Calculated properties

the gas-phase reaction GaF → Ga + F was studied in a collision-limit estimate on ωB97M-V//PBE0-D3(BJ) (remark: not checked against measurements), where its log10(k∞,max/s⁻¹) at 200 °C equals -48.6, its log10(k∞,max/s⁻¹) at 300 °C equals -37.4 and its log10(k∞,max/s⁻¹) at 400 °C equals -29.6.

the gas-phase reaction TaF5(PH3) → TaF5 + PH3 was studied in a collision-limit estimate on ωB97M-V//PBE0-D3(BJ) (remark: not checked against measurements), where its log10(k∞,max/s⁻¹) at 200 °C equals 10.2, its log10(k∞,max/s⁻¹) at 300 °C equals 11.3 and its log10(k∞,max/s⁻¹) at 400 °C equals 12.0.

Within a collision-limit estimate on ωB97M-V//PBE0-D3(BJ), the gas-phase reaction NbF → Nb + F (remark: not checked against measurements; spin-orbit coupling is treated only roughly) is found to have a log10(k∞,max/s⁻¹) at 200 °C of -47.3, a log10(k∞,max/s⁻¹) at 300 °C of -36.4 and a log10(k∞,max/s⁻¹) at 400 °C of -28.7.

the gas-phase reaction GaMe3(py) → GaMe3 + pyridine (py: pyridine) was studied in a collision-limit estimate on PBE0-D3(BJ) (remark: not checked against measurements), where its log10(k∞,max/s⁻¹) at 200 °C equals 9.9, its log10(k∞,max/s⁻¹) at 300 °C equals 11.3 and its log10(k∞,max/s⁻¹) at 400 °C equals 12.2.

the gas-phase reaction GeMe → Ge + Me was studied in a collision-limit estimate on CCSD(T)//PBE0-D3(BJ) (remark: not checked against measurements), where its log10(k∞,max/s⁻¹) at 200 °C equals -11.4, its log10(k∞,max/s⁻¹) at 300 °C equals -6.7 and its log10(k∞,max/s⁻¹) at 400 °C equals -3.3.

the gas-phase reaction Si(NH2)(NMe2)3 → Si(NH2)(NMe2)2 + NMe2 was studied in a collision-limit estimate on ωB97M-V//PBE0-D3(BJ) (remark: not checked against measurements), where its log10(k∞,max/s⁻¹) at 200 °C equals -25.4, its log10(k∞,max/s⁻¹) at 300 °C equals -17.3 and its log10(k∞,max/s⁻¹) at 400 °C equals -11.6.

Within a collision-limit estimate on PBE0-D3(BJ), the gas-phase reaction Ga(dmamp)3 → Ga(dmamp)2 + dmamp (dmamp: 1-dimethylamino-2-methyl-2-propoxo) (remark: not checked against measurements) is found to have a log10(k∞,max/s⁻¹) at 200 °C of -17.9, a log10(k∞,max/s⁻¹) at 300 °C of -10.9 and a log10(k∞,max/s⁻¹) at 400 °C of -5.9.

Within a collision-limit estimate on ωB97M-V//PBE0-D3(BJ), the gas-phase reaction GeMe2(NMe2)2 → GeMe(NMe2)2 + Me (remark: not checked against measurements) is found to have a log10(k∞,max/s⁻¹) at 200 °C of -16.9, a log10(k∞,max/s⁻¹) at 300 °C of -10.7 and a log10(k∞,max/s⁻¹) at 400 °C of -6.3.

Within a collision-limit estimate on r2SCAN-D4//PBE0-D3(BJ), the gas-phase reaction TaHCl4 → TaCl4 + H (remark: not checked against measurements) is found to have a log10(k∞,max/s⁻¹) at 200 °C of -10.5, a log10(k∞,max/s⁻¹) at 300 °C of -5.8 and a log10(k∞,max/s⁻¹) at 400 °C of -2.5.

Within a collision-limit estimate on ωB97M(2)//PBE0-D3(BJ), the gas-phase reaction AlMeCl2(CO) → AlMeCl2 + CO (remark: not checked against measurements) is found to have a log10(k∞,max/s⁻¹) at 200 °C of 13.0.

Within a collision-limit estimate on CCSD(T)//PBE0-D3(BJ), the gas-phase reaction Ni(CO)3(SMe2) → Ni(CO)3 + Me2S (remark: not checked against measurements) is found to have a log10(k∞,max/s⁻¹) at 200 °C of 7.7, a log10(k∞,max/s⁻¹) at 300 °C of 9.5 and a log10(k∞,max/s⁻¹) at 400 °C of 10.8.

Within a collision-limit estimate on r2SCAN-D4//PBE0-D3(BJ), the gas-phase reaction TaF5(NCMe) → TaF5 + MeCN (NCMe: acetonitrile) (remark: not checked against measurements) is found to have a log10(k∞,max/s⁻¹) at 200 °C of 7.8, a log10(k∞,max/s⁻¹) at 300 °C of 9.5 and a log10(k∞,max/s⁻¹) at 400 °C of 10.7.

the gas-phase reaction La(dmae)3 → La(dmae)2 + dmae (dmae: 2-dimethylaminoethoxo) was studied in a collision-limit estimate on ωB97M-V//PBE0-D3(BJ) (remark: not checked against measurements; the functionals disagree widely), where its log10(k∞,max/s⁻¹) at 200 °C equals -37.6, its log10(k∞,max/s⁻¹) at 300 °C equals -27.4 and its log10(k∞,max/s⁻¹) at 400 °C equals -20.2.

Within a collision-limit estimate on ωB97M(2)//PBE0-D3(BJ), the gas-phase reaction CF4 → CF3 + F (remark: not checked against measurements) is found to have a log10(k∞,max/s⁻¹) at 200 °C of -41.1, a log10(k∞,max/s⁻¹) at 300 °C of -30.7 and a log10(k∞,max/s⁻¹) at 400 °C of -23.4.

the gas-phase reaction Sc(OAc)3 → Sc(OAc)2 + OAc was studied in a collision-limit estimate on ωB97M-V//PBE0-D3(BJ) (remark: not checked against measurements), where its log10(k∞,max/s⁻¹) at 200 °C equals -41.6, its log10(k∞,max/s⁻¹) at 300 °C equals -30.8 and its log10(k∞,max/s⁻¹) at 400 °C equals -23.2.

the gas-phase reaction Zn(acac)2(NHMe2) → Zn(acac)2 + HNMe2 (acac: acetylacetonato) was studied in a collision-limit estimate on PBE0-D3(BJ) (remark: not checked against measurements; at the collision or kT/h limit), where its log10(k∞,max/s⁻¹) at 300 °C equals 13.1 and its log10(k∞,max/s⁻¹) at 400 °C equals 13.1.

Within a collision-limit estimate on CCSD(T)//PBE0-D3(BJ), the gas-phase reaction SbMe2(SH) → SbMe2 + SH (remark: not checked against measurements) is found to have a log10(k∞,max/s⁻¹) at 200 °C of -11.9, a log10(k∞,max/s⁻¹) at 300 °C of -6.8 and a log10(k∞,max/s⁻¹) at 400 °C of -3.2.

the gas-phase reaction Se(hmds)2 → Se(hmds) + hmds (hmds: bis(trimethylsilyl)amido) was studied in a collision-limit estimate on PBE0-D3(BJ) (remark: not checked against measurements), where its log10(k∞,max/s⁻¹) at 200 °C equals -2.7, its log10(k∞,max/s⁻¹) at 300 °C equals 1.7 and its log10(k∞,max/s⁻¹) at 400 °C equals 4.8.

the gas-phase reaction ZnMeEt → ZnEt + Me was studied in a collision-limit estimate on ωB97M-V//PBE0-D3(BJ) (remark: not checked against measurements), where its log10(k∞,max/s⁻¹) at 200 °C equals -15.9, its log10(k∞,max/s⁻¹) at 300 °C equals -9.9 and its log10(k∞,max/s⁻¹) at 400 °C equals -5.8.

the gas-phase reaction Rh(iPr-amd)(cod) → Rh(cod) + iPr-amd (cod: 1,5-cyclooctadiene, iPr-amd: N,N'-diisopropylacetamidinato) was studied in a collision-limit estimate on r2SCAN-D4//PBE0-D3(BJ) (remark: not checked against measurements), where its log10(k∞,max/s⁻¹) at 200 °C equals -19.4, its log10(k∞,max/s⁻¹) at 300 °C equals -12.2 and its log10(k∞,max/s⁻¹) at 400 °C equals -7.2.

the gas-phase reaction Si(NMe2)3(acac) → Si(NMe2)3 + acac (acac: acetylacetonato) was studied in a collision-limit estimate on PBE0-D3(BJ) (remark: not checked against measurements), where its log10(k∞,max/s⁻¹) at 200 °C equals -23.5, its log10(k∞,max/s⁻¹) at 300 °C equals -15.7 and its log10(k∞,max/s⁻¹) at 400 °C equals -10.2.

the gas-phase reaction GeCl2(NMe3) → GeCl2 + NMe3 was studied in a collision-limit estimate on r2SCAN-D4//PBE0-D3(BJ) (remark: not checked against measurements), where its log10(k∞,max/s⁻¹) at 200 °C equals 6.0, its log10(k∞,max/s⁻¹) at 300 °C equals 8.2 and its log10(k∞,max/s⁻¹) at 400 °C equals 9.6.

the gas-phase reaction In(dmamp) → In + dmamp (dmamp: 1-dimethylamino-2-methyl-2-propoxo) was studied in a collision-limit estimate on r2SCAN-D4//PBE0-D3(BJ) (remark: not checked against measurements; spin-orbit coupling is treated only roughly), where its log10(k∞,max/s⁻¹) at 200 °C equals -20.2, its log10(k∞,max/s⁻¹) at 300 °C equals -13.7 and its log10(k∞,max/s⁻¹) at 400 °C equals -9.1.

the gas-phase reaction Ga(iPrCp)3 → Ga(iPrCp)2 + iPrCp was studied in a collision-limit estimate on ωB97M-V//PBE0-D3(BJ) (remark: not checked against measurements; a species has a lower, rearranged form), where its log10(k∞,max/s⁻¹) at 200 °C equals -6.0, its log10(k∞,max/s⁻¹) at 300 °C equals -1.0 and its log10(k∞,max/s⁻¹) at 400 °C equals 2.5.